Computed values

MgZn5S5Se (space group P3m1), neutral Zn vacancy (site 5 of 5), 36-atom cell, from the pure elements by BEEF-vdW (remark: doubtful: it includes the strain energy of another functional's geometry) => formation energy 4.10 eV
Ca2Pt2GaSn3 (space group Cm, No. 8), Ga_{Pt}[0] center (next to 3 Ca, 2 Ga and 4 Sn), 32-atom cell, from the pure elements by HSE (remark: doubtful: it includes the strain energy of another functional's geometry) => formation energy 2.03 eV
Cd3Zn3Se5Te (space group Cm, No. 8), V_{Se}[0] center (site 5 of 5), 36-atom cell, from the pure elements by r²SCAN => formation energy 2.73 eV
HfNi6Sb (space group P4/mmm, No. 123), V_{Ni}[0] center (next to 8 Ni and 4 Sb), 32-atom cell, from the pure elements by r²SCAN => formation energy 0.65 eV
MgY2ScC (space group P4/mmm, No. 123), Mg_{Y}[0] center, 40-atom cell, from the pure elements by r2SCAN-L (remark: doubtful: it includes the strain energy of another functional's geometry) => formation energy 1.17 eV
Li2FeBr4 (space group Cmmm, No. 65), V_{Br}[0] center (4-fold site), 28-atom cell, from the pure elements by SevenNet-l3i5 (machine-learned potential) => formation energy 1.82 eV
Li2ScMnSe4 (space group P2/m, No. 10), V_{Se}[0] center (next to 3 Li, 2 Mn and 1 Sc), 32-atom cell, from the pure elements by TM (remark: doubtful: it includes the strain energy of another functional's geometry) => formation energy 1.63 eV
CuHf2Bi3 (space group P-4m2, No. 115), V_{Bi}[0] center (5-fold site), 24-atom cell, from the pure elements by r²SCAN => formation energy 2.10 eV
ordered Mg0.5Zn0.5O (space group P-421m, No. 113), V_{Mg}[0] center (site 2 of 2), 32-atom cell, from the pure elements by r2SCAN+D3(BJ) => formation energy 8.78 eV
Al2S3 (space group R-3, No. 148), V_{Al}[0] center (site 2 of 3), 70-atom cell, Al-rich by AM05 (remark: doubtful: it includes the strain energy of another functional's geometry) => formation energy 6.08 eV
ZrTi4NbN6 (space group P3m1, No. 156), V_{Ti}[0] center (site 3 of 4), 48-atom cell, from the pure elements by r2SCAN+SOC (remark: doubtful: the cells may differ in a second way, such as a distortion that only some of them made, so their differences needn't come from the stated change) => formation energy 3.30 eV
TiTaMoRu (space group F-43m, No. 216), Ta_{Ti}[0] center, 32-atom cell, from the pure elements by r2SCAN+SOC => formation energy 0.00 eV
YCuSi (space group P4/nmm, No. 129), V_{Si}[0] center, 24-atom cell, from the pure elements by DFT-LDA (remark: doubtful: it includes the strain energy of another functional's geometry) => formation energy 3.07 eV
La2AgIr3Ge4 (space group C222), neutral Ge-on-Ir antisite (4-fold site), 30-atom cell, from the pure elements by HSE (remark: doubtful: it includes the strain energy of another functional's geometry) => formation energy 0.10 eV
Ga3AlN3P (space group Pm, No. 6), V_{Ga}[0] center (site 1 of 3), 32-atom cell, from the pure elements by MACE-MPA-0 (machine-learned potential) => formation energy 2.89 eV
BaCuAsS4 (space group I-4), neutral As vacancy, 28-atom cell, from the pure elements by GGA-PBEsol => formation energy 2.47 eV
Y2PdAu3Ga4 (space group P-4m2, No. 115), V_{Au}[0] center (4-fold site), 30-atom cell, from the pure elements by SevenNet-0 (machine-learned potential) (remark: doubtful: it relaxed to a cell whose proportions differ from the given one's by over 8%) => formation energy 0.68 eV
InGa4AlSb6 (space group Cm), neutral Sb vacancy (site 4 of 4), 36-atom cell, from the pure elements by rev-vdW-DF2 (remark: doubtful: it includes the strain energy of another functional's geometry) => formation energy 1.84 eV
CoNi2AgAl4 (space group P4/mmm, No. 123), Ni_{Ag}[0] center, 32-atom cell, from the pure elements by HSE (remark: doubtful: it includes the strain energy of another functional's geometry) => formation energy -1.54 eV
YIn3Te4 (space group R-3m, No. 166), V_{In}[0] center (site 2 of 2), 32-atom cell, from the pure elements by HSE (remark: doubtful: it includes the strain energy of another functional's geometry) => formation energy -0.03 eV
Sc3InGa2N6 (space group Amm2, No. 38), In_{Sc}[0] center (site 3 of 3), 24-atom cell, from the pure elements by OFR2 (remark: doubtful: it includes the strain energy of another functional's geometry) => formation energy 4.31 eV
CoNi7 (space group P-6m2, No. 187), V_{Ni}[0] center (site 3 of 3), 24-atom cell, Ni-rich by HSE (remark: doubtful: it includes the strain energy of another functional's geometry) => formation energy -1.41 eV
ordered In0.75Ga0.25As (space group Pm, No. 6), As_{i}[0] center, 32-atom cell, from the pure elements by r2SCAN+D3(BJ)-ATM (remark: doubtful: it includes the strain energy of another functional's geometry) => formation energy 2.13 eV
Al7P4Sb3 (space group R3), neutral Sb vacancy, 42-atom cell, from the pure elements by r²SCAN => formation energy 3.80 eV